{"compound": "amorphous InGaZnO4 of low density (4.75 g/cm³)", "system": "H atom (of a hydroxyl; nearest O at 1.006 and 1.58 Å; its O has Ga at 1.82 Å (which has 4 O), In at 2.24 Å (6 O)) at interstitial H (charge -1; as a hydroxyl; nearest metals Ga at 2.4 Å, In at 2.5 Å, In at 2.6 Å, In at 2.8 Å and Ga at 3.0 Å)", "method": "r2SCAN", "remark": "such values missed their lab check, which had only other elements; a learned potential made the glass; it may ionize in a larger cell; metals trap two of the electrons, and in HSE06 such forms are almost never as stable as charge +1", "C_Q(²H) [MHz]": 0.171, "asymmetry ηQ of the quadrupole coupling tensor": 0.06}